Calculated properties

* CoBrCl, sheet, +1% biaxial strain in its plane: MACE-MPA-0 (machine-learned potential) energy difference ΔE with respect to the unstrained lattice 1.355 meV per atom, avg. in-plane σ_2D (tension > 0) 0.552 N/m
* Al₂AsP (space group P4̄m2), under uniaxial strain of +1.5% in the [001] direction: DFT (LDA) energy difference ΔE with respect to the unstrained lattice 1.184 meV per atom, uniaxial tensile stress (negative in compression) 1.247 GPa